Computed values

r2SCAN+SOC run on ordered MoSi₀.₅Ge₁.₅ (Cm, no. 8) finished: density of states within about 0.4 eV of the Fermi level = 0.164 states/eV per atom
r2SCAN meta-GGA run on Hf3ZrO (R-3m), Ti substituting for Zr, 1 in 7 finished: density of states within about 0.4 eV of the Fermi level = 0.685 states/eV per atom
rMS-RPBEl run on Co₃Al₂Si (P4/mmm, no. 123), Al-site Sn (SnAl), 1 out of 8 finished: density of states within about 0.4 eV of the Fermi level = 0.309 states/eV per atom, spin polarisation near the Fermi level = 49.90 %, net spin moment of the cell = 6.638 μB, largest spin moment on one atom = 0.686 μB
r2SCAN meta-GGA run on W₂Nb₂VCr₃C₆ (Pm, no. 6) finished: density of states within about 0.4 eV of the Fermi level = 0.632 states/eV per atom